Computed values

When (cyclopentadienyl)tris(dimethylamido)hafnium adsorbed on a full inhibitor layer of butyltrihydroxysilane (bound by Si(nBu)(OH)3 → SiC4H11O3* + ½ H2; 5.1 per nm²) on clean Ru(0001) (1.57 nm² cell, gas at 10 Pa) is calculated with transition-state theory on optB88-vdW//r²SCAN+rVV10 (remark: not checked against measurements; with estimated vibrations), the log10 θeq of the intact molecule at 250 °C, neglecting reactions is -7.0.
When MoO2Cl2 adsorbed on a full inhibitor layer of (dimethylamino)dimethyl(octyl)silane (bound by SiMe2(nOct)(NMe2) + H* → SiC10H23* + C2H7N; 2.7 per nm²), less one molecule per cell, on OH-terminated amorphous Al2O3 (7.2 OH nm⁻²) (1.11 nm² cell, gas at 10 Pa) is calculated with transition-state theory on HSE06-D3(BJ)//r²SCAN+rVV10 (remark: not checked against measurements; it binds more strongly between the inhibitors; one patch of a glass that a learned potential made; rates may be too high at low temperature; the slab has a lower form; with estimated vibrations), the log10 θeq of the intact molecule at 400 °C, neglecting reactions is -8.6.
When H2 adsorbed on methylated amorphous SiO2 (a model of SiOCH), with 2.8 Si-CH3 and 1.4 OH per nm², carrying the product of Mo(CO)6 → Mo(CO)5* + CO (1.45 nm² cell, gas at 10 Pa) is calculated with transition-state theory on HSE06-D3(BJ)//r²SCAN+rVV10 (remark: not checked against measurements; one patch of a glass that a learned potential made; the slab may have a lower form), the log10 θeq of the intact molecule at 250 °C, neglecting reactions is -7.0.
We ran transition-state theory on rev-vdW-DF2//r²SCAN+rVV10 on tetrakis(tert-butoxo)hafnium adsorbed on amorphous Si3N4 with F and NH surface densities of 4.3 and 4.3 nm⁻², respectively (1.16 nm² cell, gas at 10 Pa) (remark: not checked against measurements; crowded by its periodic images; one patch of a glass that a learned potential made; the slab has a lower form) and found that its log10 θeq of the intact molecule at 250 °C, neglecting reactions is -7.1.
We ran transition-state theory on optB88-vdW//r²SCAN+rVV10 on Mo(CO)6 adsorbed on a full inhibitor layer of 1,2,4-triazole (bound by triazole → C2H2N3* + ½ H2; 5.6 per nm²), less one molecule per cell, on clean TiN (100) facet (1.78 nm² cell, gas at 10 Pa) (remark: not checked against measurements; with estimated vibrations) and found that its log10 θeq of the intact molecule at 250 °C, neglecting reactions is -3.9.
We ran transition-state theory on rev-vdW-DF2//r²SCAN+rVV10 on tetrakis(tert-butoxo)hafnium adsorbed on clean NiAl (110) facet (0.92 nm² cell, gas at 10 Pa) (remark: not checked against measurements; crowded by its periodic images) and found that its log10 θeq of the intact molecule at 250 °C, neglecting reactions is -6.0.
We ran transition-state theory on r²SCAN+rVV10 on HfCl4 adsorbed on a full inhibitor layer of aniline (bound by aniline + NH2* → C6H6N* + NH3; 3.8 per nm²) on aminated m-HfO2(001) slab carrying bridge-bonded NH2 (3.8 nm⁻²) and bridge-bonded OH (3.8 nm⁻²) (1.06 nm² cell, gas at 10 Pa) (remark: not checked against measurements; the slab has a lower form; with estimated vibrations) and found that its log10 θeq of the intact molecule at 250 °C, neglecting reactions is -5.4.
We ran transition-state theory on optB88-vdW//r²SCAN+rVV10 on tetrakis(dimethylamido)molybdenum adsorbed on a full inhibitor layer of butanethiol (bound by BuSH → C4H9S* + ½ H2; 6.1 per nm²) on clean W(110) (1.48 nm² cell, gas at 10 Pa) (remark: not checked against measurements; with estimated vibrations) and found that its log10 θeq of the intact molecule at 250 °C, neglecting reactions is -9.6.